Calculated properties

formula  symmetry  case  functional  remark  result  experimental value
YTaMoW3  R3m  -  PBE  -  volume per atom 18.7 Å^3/atom  -
PtNiAl3  P3m1  (11-20) surface, 8.3 Å film  MACE-MPA-0 (machine-learned potential)  -  surface energy γ 1.40 J m-2  -
BiSbSeTe2  R3m  nanosheet, 2 layers  PBE+D3(BJ)  doubtful  IP 4.84 eV  -
CdI2-type platinum diselenide  -  -  PBE  -  D(E) averaged from about 0.2 eV below to about 0.2 eV above EF 0.230 states/eV per atom  -
iron monoaluminide  -  (110)-oriented film, about 8 Å thick, with Rh for the outermost Al  RPBE  -  D(E) averaged from about 0.2 eV below to about 0.2 eV above EF 0.983 states/eV per atom; spin polarisation near the Fermi level -49.54 %; maximum local spin moment 3.069 Bohr magnetons  -
trigonal dititanium carbide(11-20) surface  R-3m  6.1 Å film  PBE+rVV10L  -  WF 3.24 eV  -
rock-salt lanthanum antimonide(001) surface  -  13.1 Å film  rev-vdW-DF2  -  WF 4.00 eV  -
wurtzite aluminum phosphide  P63mc  -  RPBE  -  volume per atom 21.3 Å^3/atom  -
Ga2AlAs2Sb(010) surface  Imm2  8.3 Å film  HSEsol  -  computed band gap 1.33 eV  -
CdGeI4  Pm  nanosheet, 2 layers  PBE+D3(BJ)  -  average distance from each atom to its closest neighbor 3.001 angstrom; height difference Δz between the highest and lowest atoms 10.41 angstrom; mean interlayer distance 6.888 angstrom  -
Ta2Ga3  -  (100)-oriented film, about 10 Å thick ({310} on the underlying cubic axes)  PBEsol  -  D(E) averaged from about 0.2 eV below to about 0.2 eV above EF 0.581 states/eV per atom  -
HfSiO4  Pmmm  -  MACE-MPA-0 (machine-learned potential)  -  E_f -2.99 eV/atom  HfSiO4 (hafnon (zircon structure), I41/amd): formation enthalpy -2050.6 kJ/mol (298 K, drop solution calorimetry)